Calculated properties

1. MnCr2Se4 (Fd-3m), double counting: following, kelvin: 600: PBEsol+DMFT at 600 K DMFT magnetic-ion character of the band-edge states (lesser of the two edge values, 0 if there is no gap or a broad band defines it) 19 %
2. Rb2HgO2 (P42/mcm): hybrid DFT (HSE06) computed smallest direct band-gap energy Eg,dir 3.43 eV
3. Ta₅W₂B₁₂ (No. 71): DFT (PBE) crystal density 12.92 g/cm³, cohesive energy 7.57 eV/atom, D(EF) 0.30 per eV per atom
4. Nb2CuGa3 (P63/mmc): DFT (r2SCAN) formation energy -0.39 eV/atom
5. Na₂LaAuO₃ (No. 123): hybrid DFT (HSE06) computed VBM–CBM gap 2.03 eV
6. YWB₂ (No. 62): DFT (PBE) magnetic moment 0.00 μB/atom
7. SrCu2Ge2 (I4/mmm): DFT (r2SCAN) atomic volume 18.4 Å^3/atom
8. As2Te9Cl4 (C2): hybrid DFT (HSE06) computed VBM–CBM gap 1.36 eV
9. K2NiF4-type Pr₂NiO₄: r2SCAN+U formation energy -2.93 eV/atom
10. Cr₂TiO₅ (No. 15): DFT (r2SCAN) atomic volume 10.1 Å^3/atom
11. MnThSe₃ (No. 63): DFT (r2SCAN) K0 71 GPa
12. NaPt₂AlO₆ (No. 12): r2SCAN+rVV10 K0 69 GPa